PET-OMat-S (machine-learned potential) gives neutral Ru on the B site (RuB) in tantalum ruthenium boride (TaRu₃B) (Pm3̄m) (40-site supercell, all Δμ = 0 relative to the elemental phases) a formation energy E_f of 6.69 eV.
LDA predicts that a neutral Ti vacancy defect (Va(Ti)) (site 3 of 3) in Ti₃VSi₂Ge₂ (Pmmm) (32-site supercell, all Δμ = 0 relative to the elemental phases) (remark: doubtful: it includes the strain energy of another functional's geometry) has a formation energy E_f of 2.41 eV.